Simulation summary

CsAuSe3 (001) (space group C2/c) (7.1 Å slab) was studied in DFT-r2SCAN, where its IP equals 5.01 eV.
Within DFT-r2SCAN, CsAuH3 (100) (space group I4/mmm) (6.2 Å slab) is found to have a computed lowest direct bandgap of 3.832 eV.
Within vdW-DF2, LaCuNiGe2 (100) (space group P4/nmm) (8.4 Å slab) is found to have a density of states within about 0.2 eV of the Fermi energy of 0.635 states/eV per atom.
Within DFT-PBEsol, the (100) surface of InB4Sb5 (space group Imm2) (7.5 Å film) is found to have a γ_surf of 0.85 J/m².
A substitutional iron impurity at the nickel site (Fe(Ni)) in VNiP (space group P-62m) (1-in-9 replacement) was studied in DFT-HSE06, where its substitutional energy equals 1.43 eV.
BaCaCoNaN (space group Imma) was studied in DFT-r2SCAN, where its E_f equals -0.11 eV per atom.
Within MEAM (force field), Mn2FeNi (space group I-4m2) is found to have an incompressibility of 153 GPa.
ordered In0.375Ga0.25Al0.375P (space group Pm) was studied in PET-OMat-S+D3(BJ) (machine-learned potential), where its shear modulus (VRH average) equals 39.64 GPa, its aggregate Young's modulus Y (VRH) equals 101.4 GPa, its VRH Poisson's ratio equals 0.279 and its Vickers hardness predicted by an empirical model equals 5.985 GPa.